Calculated properties

Compound, Symmetry, System, Theory, Result
L12 Fe3Pt, No. 221, "zinc incorporated on the platinum sublattice, with 25% zinc", PBEsol+SOC, density of electronic states g(E) within roughly 0.4 eV on either side of the Fermi level 1.198 states/eV per atom; cell spin magnetic moment 30.95 μ_B; maximum site-projected spin moment 2.497 μ_B; maximum absolute local orbital moment 0.074 μ_B
tetragonal Mo5Ag2, No. 139, -, LDA, density of electronic states g(E) within roughly 0.4 eV on either side of the Fermi level 0.832 states/eV per atom